Formula & System & Method & Remark & Transition level above valence band of amorphous Al2O3 (0/-1) [eV] \\
\hline
Si on Al's site near the interface of amorphous Al2O3 on amorphous SiO2 & 1.0 Å into the amorphous Al2O3 from interface 2, at a site bonded to 4 O & HISS & one site in one model; a metastable level in HSE06; the glass itself may hold the carrier; the same calculation in HSE06 missed its lab check & 5.97 \\